Calculated properties

PET-MAD-S 1.6 (machine-learned potential) gives CsRbPb2I6 (space group P4/mmm, No. 123) a formation energy per atom of -1.28 eV per atom.